DFT results

Formula & Functional & Remark & Result \\
\hline
monolayer BiITe stacked on monolayer ZrSSe & r²SCAN+rVV10 with HSE06 band edges & this method failed a lab check: barrier for holes & valence-band edge of ZrSSe above that of BiITe -0.538 eV \\
Bi2Te3 on Sb2Te2Se & r²SCAN+rVV10 with HSE06 band edges & unreliable, as it has next to no gap; this method failed a lab check: barrier for holes & valence-band edge of Sb$_{2}$Te$_{2}$Se above that of Bi$_{2}$Te$_{3}$ 0.386 eV \\
monolayer PtTeS stacked on monolayer MoS$_{2}$ & r²SCAN+rVV10 with HSE06 band edges & this method failed a lab check: barrier for holes & valence-band edge of MoS$_{2}$ above that of PtTeS 0.202 eV \\
GeSe on PbBi2Te4 & r²SCAN+rVV10 with HSE06 band edges & unreliable, as it has next to no gap; this method failed a lab check: barrier for holes & valence-band edge of PbBi$_{2}$Te$_{4}$ above that of GeSe -0.485 eV \\
monolayer PtS$_{2}$ stacked on monolayer PbI$_{2}$ & r²SCAN+rVV10 with HSE06 band edges & this method failed a lab check: barrier for holes & valence-band edge of PbI$_{2}$ above that of PtS$_{2}$ 0.103 eV \\
monolayer BiITe stacked on monolayer WS$_{2}$ & r²SCAN+rVV10 with HSE06 band edges & this method failed a lab check: barrier for holes & valence-band edge of WS$_{2}$ above that of BiITe -0.117 eV \\
monolayer SnS stacked on monolayer PbBi$_{2}$Te$_{4}$ & r²SCAN+rVV10 with HSE06 band edges & unreliable, as it has next to no gap; this method failed a lab check: barrier for holes & valence-band edge of PbBi$_{2}$Te$_{4}$ above that of SnS -0.312 eV \\
monolayer MoSi$_{2}$N$_{4}$ stacked on monolayer BiClTe & r²SCAN+rVV10 with HSE06 band edges & this method failed a lab check: barrier for holes & valence-band edge of BiClTe above that of MoSi$_{2}$N$_{4}$ 0.127 eV \\
monolayer HfNBr stacked on monolayer BiTeCl & r²SCAN+rVV10 with HSE06 band edges & this method failed a lab check: barrier for holes & valence-band edge of BiTeCl above that of HfNBr -0.223 eV \\
BiTeCl on WTe2 & r²SCAN+rVV10 with HSE06 band edges & unreliable, as it has next to no gap; this method failed a lab check: barrier for holes & valence-band edge of WTe$_{2}$ above that of BiTeCl 2.382 eV \\
monolayer MgAl$_{2}$S$_{4}$ stacked on monolayer BiBrTe & r²SCAN+rVV10 with HSE06 band edges & this method failed a lab check: barrier for holes & valence-band edge of BiBrTe above that of MgAl$_{2}$S$_{4}$ 0.116 eV \\
monolayer PbBi$_{2}$Te$_{4}$ stacked on monolayer WS$_{2}$ & r²SCAN+rVV10 with HSE06 band edges & this method failed a lab check: barrier for holes & valence-band edge of WS$_{2}$ above that of PbBi$_{2}$Te$_{4}$ -0.303 eV \\
monolayer MoSe$_{2}$ stacked on monolayer GeBi$_{2}$Te$_{4}$ & r²SCAN+rVV10 with HSE06 band edges & this method failed a lab check: barrier for holes & valence-band edge of GeBi$_{2}$Te$_{4}$ above that of MoSe$_{2}$ 0.298 eV \\
monolayer BiOI stacked on monolayer GeI$_{2}$ & r²SCAN+rVV10 with HSE06 band edges & this method failed a lab check: barrier for holes & valence-band edge of GeI$_{2}$ above that of BiOI 0.534 eV \\
monolayer PtTeS stacked on monolayer PtTe$_{2}$ & r²SCAN+rVV10 with HSE06 band edges & unreliable, as it has next to no gap; this method failed a lab check: barrier for holes & valence-band edge of PtTe$_{2}$ above that of PtTeS 1.146 eV \\
monolayer WTeSe stacked on monolayer BiTeCl & r²SCAN+rVV10 with HSE06 band edges & unreliable, as it has next to no gap; this method failed a lab check: barrier for holes & valence-band edge of BiTeCl above that of WTeSe -1.720 eV \\
monolayer WSi$_{2}$N$_{4}$ stacked on monolayer BiTeCl & r²SCAN+rVV10 with HSE06 band edges & unreliable, as it has next to no gap; this method failed a lab check: barrier for holes & valence-band edge of BiTeCl above that of WSi$_{2}$N$_{4}$ -1.518 eV \\